Calculated properties

Within DFT-PBEsol, a (110)-oriented orthorhombic Sc3CP surface in Cmcm (13.3 Å thick layer) is found to have a calculated energy band gap of 0.0 eV.
Within hybrid DFT (HSE06), Mg substituting for Ga (site 7 of 7) in Ga7P4As3 in Cm (1 in 14) is found to have a calculated widest gap in the density of states around E_F of 1.773 eV and a calculated energy of the lowest unoccupied state relative to the highest occupied state of 0.000 eV.